First-principles data

1. sodium scandium titanium oxide (NaScTiO4) (space group Pmc21, no. 26): r²SCAN+rVV10, averaged at 300 K mean hole effective mass mh* 1.95 m₀
2. orthorhombic TbCoO3: r²SCAN+rVV10, averaged at 300 K mean hole effective mass mh* 4.81 m₀
3. ThOSe (space group P4/nmm, no. 129): r²SCAN, averaged at 300 K, over all directions mean hole effective mass mh* 0.49 m₀
4. LiGeSbSe3 (space group P21/c, no. 14): r²SCAN+rVV10, without spin-orbit coupling, averaged at 300 K, over all directions mean hole effective mass mh* 0.46 m₀
5. sodium protactinium oxide (NaPaO3) (space group Pm-3m, no. 221): r²SCAN, averaged at 300 K, over all directions mean hole effective mass mh* 0.73 m₀
6. paraelectric LiNbO3: r²SCAN+rVV10, averaged at 300 K mean hole effective mass mh* 2.61 m₀
7. sodium terbium selenide (NaTbSe2) (space group R-3m, no. 166): r²SCAN, averaged at 300 K, over all directions mean hole effective mass mh* 0.77 m₀
8. strontium scandium oxide (SrSc2O4) (space group Cmcm, no. 63): r²SCAN+rVV10, averaged at 300 K mean hole effective mass mh* 3.43 m₀
9. Al2SiO5 (space group Pnnm): r²SCAN, averaged at 300 K, over all directions mean hole effective mass mh* 4.06 m₀
10. SiO2 (space group I-42d): r²SCAN+rVV10, averaged at 300 K mean hole effective mass mh* 5.47 m₀
11. Ag5SiO4 (space group Pnnm, no. 58): r²SCAN, without spin-orbit coupling, averaged at 300 K, over all directions mean hole effective mass mh* 1.87 m₀
12. radium scandium oxide (Ra2Sc2O5) (space group Pbam, no. 55): r²SCAN, averaged at 300 K, over all directions mean hole effective mass mh* 4.22 m₀
13. calcium gallium oxide (Ca2Ga2O5) (space group Ima2, no. 46): r²SCAN+rVV10, averaged at 300 K mean hole effective mass mh* 1.04 m₀
14. zinc hafnium nitride (ZnHfN2) (space group Pna21, no. 33): r²SCAN+rVV10, averaged at 300 K mean hole effective mass mh* 1.91 m₀
15. calcium gallium oxide (CaGa4O7) (space group C2/c, no. 15): r²SCAN, without spin-orbit coupling, averaged at 300 K, over all directions mean hole effective mass mh* 2.87 m₀
16. Sc2MoO6 (space group P42/mnm): r²SCAN+U, without spin-orbit coupling, averaged at 300 K, over all directions mean hole effective mass mh* 2.15 m₀
17. Cu2HgSiS4 (space group Pmn21, no. 31): r²SCAN+rVV10, averaged at 300 K mean hole effective mass mh* 1.11 m₀
18. MgS (space group F-43m): r²SCAN, averaged at 300 K, over all directions mean hole effective mass mh* 1.58 m₀
19. scandium gallium oxide (Sc3GaO6) (space group R-3, no. 148): r²SCAN+rVV10, averaged at 300 K mean hole effective mass mh* 3.48 m₀
20. calcium titanium tin oxide (CaTi2SnO6) (space group Amm2, no. 38): r²SCAN, averaged at 300 K, over all directions mean hole effective mass mh* 1.25 m₀
21. BiSc3S6 (space group Pnma): r²SCAN+rVV10, without spin-orbit coupling, averaged at 300 K, over all directions mean hole effective mass mh* 1.23 m₀
22. MgPo (space group F-43m, no. 216): r²SCAN+rVV10, averaged at 300 K mean hole effective mass mh* 0.83 m₀
23. MgTeO4 (space group P2/c, no. 13): r²SCAN, averaged at 300 K, over all directions mean hole effective mass mh* 4.35 m₀
24. zinc beryllium selenide (Zn3BeSe4) (space group I-42m, no. 121): r²SCAN, without spin-orbit coupling, averaged at 300 K, over all directions mean hole effective mass mh* 0.65 m₀